Simulation summary

Formula & Symmetry & Functional & Remark & ΔE$_{mix}$ vs. Im-3m Au and Im-3m W [meV/atom] \\
\hline
WAu$_{3}$ & Fm-3m & PET-OMat-S (machine-learned potential) & doubtful: the cell and its end members may not have kept one structure & 507.7 \\
WAu & Pm-3m & MS2 & doubtful: it includes the strain energy of another functional's geometry & 765.2 \\